Computed values

| Crystal | Space group | Theory | Result |
|---|---|---|---|
| TiCrAl₆ | P4/mmm | r2SCAN | elastic stiffness constant C11 204 GPa; elastic stiffness constant C12 62.1 GPa; elastic stiffness constant C13 65.7 GPa; elastic stiffness constant C33 196 GPa; elastic stiffness constant C44 88.9 GPa; elastic stiffness constant C66 88.1 GPa |
| ZrPt12Sn3 | P4/mmm | r2SCAN | elastic stiffness constant C11 298 GPa; elastic stiffness constant C12 189 GPa; elastic stiffness constant C13 188 GPa; elastic stiffness constant C33 292 GPa; elastic stiffness constant C44 82.8 GPa; elastic stiffness constant C66 92.4 GPa |
| RbCeMnSe3 | Cmcm | r2SCAN+rVV10 | elastic stiffness constant C11 62.8 GPa; elastic stiffness constant C12 15.8 GPa; elastic stiffness constant C13 11.8 GPa; elastic stiffness constant C22 29.2 GPa; elastic stiffness constant C23 10.0 GPa; elastic stiffness constant C33 70.8 GPa |
| ZnRh₂Se₄ | Fd-3m | r2SCAN | elastic stiffness constant C11 139 GPa; elastic stiffness constant C12 73.0 GPa; elastic stiffness constant C44 44.0 GPa |
| Sr2RhPd3Ge4 | P-4m2 | r2SCAN | elastic stiffness constant C11 137 GPa; elastic stiffness constant C12 53.7 GPa; elastic stiffness constant C13 84.6 GPa; elastic stiffness constant C33 132 GPa; elastic stiffness constant C44 48.0 GPa; elastic stiffness constant C66 10.3 GPa |
| C₄H₄ClN₃ | P2₁/c | r2SCAN+rVV10 | elastic stiffness constant C11 16.5 GPa; elastic stiffness constant C12 6.6 GPa; elastic stiffness constant C13 8.9 GPa; elastic stiffness constant C22 14.4 GPa; elastic stiffness constant C23 21.8 GPa; elastic stiffness constant C33 40.8 GPa |
| Zr₂FePd | P4/mmm | r2SCAN | elastic stiffness constant C11 196 GPa; elastic stiffness constant C12 90.1 GPa; elastic stiffness constant C13 101 GPa; elastic stiffness constant C33 203 GPa; elastic stiffness constant C44 30.1 GPa; elastic stiffness constant C66 28.2 GPa |
| Fe₃Al | Immm | r2SCAN | elastic stiffness constant C11 199 GPa; elastic stiffness constant C12 126 GPa; elastic stiffness constant C13 150 GPa; elastic stiffness constant C22 307 GPa; elastic stiffness constant C23 33.5 GPa; elastic stiffness constant C33 292 GPa |
| InSn2GeTe4 | P2/m | r2SCAN+rVV10 | elastic stiffness constant C46 18.0 GPa |
| C₂H₆MnO₆ | P2₁/c | r2SCAN+U+rVV10 | elastic stiffness constant C11 47.6 GPa; elastic stiffness constant C12 19.2 GPa; elastic stiffness constant C13 22.3 GPa; elastic stiffness constant C22 29.5 GPa; elastic stiffness constant C23 17.8 GPa; elastic stiffness constant C33 36.6 GPa |
| Zr₆CuO | P-1 | r2SCAN | elastic stiffness constant C24 19.8 GPa; elastic stiffness constant C25 -0.3 GPa; elastic stiffness constant C26 2.0 GPa; elastic stiffness constant C34 10.0 GPa; elastic stiffness constant C35 -10.4 GPa; elastic stiffness constant C36 2.7 GPa |
| Sc₇GeS₅ | Cmcm | r2SCAN | elastic stiffness constant C44 48.2 GPa; elastic stiffness constant C55 54.1 GPa; elastic stiffness constant C66 82.6 GPa |
| C14H9Cu2N5S2 | P21 | r2SCAN+rVV10 | elastic stiffness constant C44 4.9 GPa; elastic stiffness constant C55 5.3 GPa; elastic stiffness constant C66 22.1 GPa; elastic stiffness constant C15 3.8 GPa; elastic stiffness constant C25 2.3 GPa; elastic stiffness constant C35 5.7 GPa |
| Sr₂MgAu₄Ge₃ | P-4m2 | r2SCAN | elastic stiffness constant C11 121 GPa; elastic stiffness constant C12 35.5 GPa; elastic stiffness constant C13 64.1 GPa; elastic stiffness constant C33 113 GPa; elastic stiffness constant C44 31.4 GPa; elastic stiffness constant C66 22.7 GPa |
| LaWON2 | P21/c | r2SCAN | elastic stiffness constant C11 347 GPa; elastic stiffness constant C12 183 GPa; elastic stiffness constant C13 155 GPa; elastic stiffness constant C22 409 GPa; elastic stiffness constant C23 143 GPa; elastic stiffness constant C33 335 GPa |
| monoclinic BiScO₃ | - | r2SCAN | elastic stiffness constant C44 58.0 GPa; elastic stiffness constant C55 65.3 GPa; elastic stiffness constant C66 60.7 GPa; elastic stiffness constant C15 8.0 GPa; elastic stiffness constant C25 5.7 GPa; elastic stiffness constant C35 -0.7 GPa |